Simulation summary

Calculations on K4ZnP2 (R-3m, rhombohedral) with PBEsol on HSE06 bands+SOC yield a directionally averaged electron mobility at room temperature of 92.95 cm2/V·s, an electron mobility in the ab plane at room temperature of 90.11 cm2/V·s and a μe along c at room temperature of 98.61 cm2/V·s.